First-principles data

V2RuPt (space group Pmmm), 3 + 3 superlattice | vdW-DF-cx | D(E) averaged from about 0.4 eV below to about 0.4 eV above E_F 1.144 states/eV per atom
Ba2TaNbO6 (space group P4/mmm), m/n superlattice, m = 1, n = 1 | r2SCAN | D(E) averaged from about 0.4 eV below to about 0.4 eV above E_F 0.249 states/eV per atom
Ru3AsP (space group P-3m1), 2 + 2 superlattice | HSE06 | D(E) averaged from about 0.4 eV below to about 0.4 eV above E_F 0.400 states/eV per atom
TaNbPd6 (space group Pmm2), 1 + 1 superlattice | MS2 | D(E) averaged from about 0.4 eV below to about 0.4 eV above E_F 0.547 states/eV per atom
V2CoNiSi2 (space group P-6m2), m/n superlattice, m = 1, n = 1 | PBEsol | D(E) averaged from about 0.4 eV below to about 0.4 eV above E_F 1.004 states/eV per atom
LaRhBN (space group P4/nmm) | rev-vdW-DF2 | D(E) averaged from about 0.4 eV below to about 0.4 eV above E_F 0.227 states/eV per atom
AlB2-type TaB2 | r2SCAN+SOC | D(E) averaged from about 0.4 eV below to about 0.4 eV above E_F 0.321 states/eV per atom
NbMoNi6 (space group P-6m2), m/n superlattice, m = 1, n = 1 | PBEsol | D(E) averaged from about 0.4 eV below to about 0.4 eV above E_F 0.800 states/eV per atom
AgCu (space group Cmmm) | PBEsol+SOC | D(E) averaged from about 0.4 eV below to about 0.4 eV above E_F 0.286 states/eV per atom
HfTi6In (space group P-6m2) | LDA+SOC | D(E) averaged from about 0.4 eV below to about 0.4 eV above E_F 1.313 states/eV per atom
Ti2SeS (space group P-3m1), m/n superlattice, m = 2, n = 2 | PBEsol | D(E) averaged from about 0.4 eV below to about 0.4 eV above E_F 0.593 states/eV per atom
MgZnPb2Bi4 (space group P4/mmm), 1 + 1 superlattice | MS-B86bl | D(E) averaged from about 0.4 eV below to about 0.4 eV above E_F 0.489 states/eV per atom